{"compound": "C11H12ClNO3", "space_group": "P-1", "method": "r2SCAN + spin-orbit coupling", "valence spin splitting [meV]": 0.00, "valence spin splitting coefficient α [eV Å]": 0.00, "conduction spin splitting [meV]": 0.00, "conduction spin splitting coefficient α [eV Å]": 0.00}
{"compound": "Ca2Rh5AgB2", "space_group": "P4/mbm", "method": "r2SCAN meta-GGA", "absorption of a small sphere in water (400 to 700 nm) [μm²/μm³]": 19, "absorption of a small sphere in water (700 to 1350 nm) [μm²/μm³]": 5.5}